First-principles data

Crystal; Space group; Case; Functional; Remark; Result
ZrTaIr2; P4/mmm; (110) surface, 6.3 Å film; PET-OMAD-S (machine-learned potential); -; surface energy 2.42 J/m2
Mo₂W₃Ta₂(0001) slab; R3̄m; 12.9 Å film; MS1; -; work function 4.04 eV
Rh₂Sc₃; -; (0001)-oriented film, about 11 Å thick, with Lu for the outermost Sc; MS1; -; density of states within about 0.2 eV of the Fermi level 0.720 states/eV per atom
NiPdTaTe₃; -; neutral tellurium vacancy defect (next to 3 Pd and 1 Ta) in a sheet, 36-atom cell; AM05; -; density of states within about 0.4 eV of the Fermi level 0.426 states/eV per atom
Si3GeO8; P21212; -; PET-OMat-S (machine-learned potential); -; energy of mixing from SiO2 and GeO2 in the P212121 structure 9.947 meV/atom
Ni₂MoSi₂; P4/mbm; -; MACE-MPA-0 (machine-learned potential); without LO-TO splitting; highest zone-center phonon 374 cm-1
In₃Pd₄Mg₂; P3̄m1; -; PBEsol; -; density of states within about 0.2 eV of the Fermi level 0.376 states/eV per atom
wurtzite ZnTe; P63mc; Ni substituting for Zn, 1 in 18; r2SCAN+rVV10; -; "net spin moment of the cell 2 μB; largest spin moment on one atom 1.193 μB"
MnB₄(0 1 0) slab; Pnnm; 16.0 Å film; PBEsol; -; surface energy 4.19 J/m2
ZrLi₂O₃(0 1 0) slab; Cmmm; 9.5 Å film; HSE12s; -; electron affinity 1.66 eV
InSrBa₂O; P4/mmm; neutral barium vacancy defect, 40-atom cell, from the pure elements; optB88-vdW; -; formation energy 1.48 eV
BaCe2ZnS5; I4/mcm; neutral Ba vacancy, 36-atom cell; PBEsol; -; "mean outward shift of the defect site's first shell of neighbours 0.092 Å; largest shift of a host atom 0.130 Å"
BaSrLaTaO6; Cm; -; PBEsol; -; electron effective mass 0.87 m_e
Sr2RuGa3; P63/mmc; -; optPBE-vdW; -; density of states within about 0.4 eV of the Fermi level 0.599 states/eV per atom
Al₃Ir₂; P3̄m1; neutral iridium vacancy defect, 45-atom cell; r2SCAN; -; "mean outward shift of the defect site's first shell of neighbours 0.060 Å; largest shift of a host atom 0.224 Å"
MoW₆Ta; P4/mmm; zirconium-on-tantalum substitution, 1 in 4; AM05; -; density of states within about 0.4 eV of the Fermi level 0.422 states/eV per atom
Nb₂SrBa₃O₉; P3̄m1; lutetium-on-barium substitution (12-fold site), 1 in 9; WC; doubtful: the run may have ended in a false, metastable or unconverged electronic or spin state; "net spin moment of the cell 0.001 μB; largest spin moment on one atom 0.000 μB"
CoNbGe(0 1 0) slab; Pnma; 7.4 Å film; PBEsol; -; work function 4.60 eV
Cu₃Na₂KP₂; R3̄m; palladium-on-copper substitution, 1 in 12; r2SCAN+rVV10; -; substitution energy -0.10 eV
Tl₂S₂Te(1 1 0) slab; Cmc2₁; 17.8 Å film; LDA; -; theoretical smallest direct gap 0.695 eV
NiCo2Se4; C2/m; (010) surface, 7.1 Å film; PBEsol; -; density of states within about 0.2 eV of the Fermi level 0.765 states/eV per atom
ScY₂Mg; -; (110)-oriented film, about 7 Å thick, with Al for the outermost Mg; PBEsol; -; "mean distance to the nearest neighbour 3.124 Å; height between the outermost atoms 4.932 Å; distance from a replaced site to the nearest atom of the rest of the film 3.091 Å"
NiSrO₃(101̄0) slab; P6₃mc; 18.5 Å film; HSE06; -; surface energy 0.63 J/m2
In₂Ag₂Ca; Fmmm; gallium-on-indium substitution (5-fold site), 1 in 12; PET-MAD-S 1.6 (machine-learned potential); -; substitution energy -0.14 eV